First-principles data

PET-OMat-S (machine-learned potential) predicts that IrMo4Al5 (P4/mmm, no. 123) has a C11 of 304.4 GPa, a C12 of 104.7 GPa, a C13 of 131.6 GPa, a C33 of 229.9 GPa and a C44 of 92.54 GPa.

MN12-SX predicts that Ba3Ta2CrO9 (P-3m1, no. 164) has a max. atomic spin moment m_s of 2.813 μ_B.